HSE06 hybrid DFT predicts that CaPoO3 in R3c has a calculated band gap of 2.8 eV.
r²SCAN, of the electrons alone predicts that RbSb3Se5 in Pnma has a double refraction of 0.795 and an optical refractive index of 3.440.
derived from HSE06 and from r²SCAN's bands fitted to HSE06's (with spin-orbit coupling) predicts that sulvanite-type Cu3NbS4 in P-43m (temperature: 300, bands: hse06, carriers: electrons, doping: 19) has a calculated band gap in the presence of spin-orbit coupling of 2.65 eV.
phonons alone in PBEsol, at 300 K predicts that KSr2Cu2 in P-6m2 has an electron mean free path at 300 K of 23.7 nm.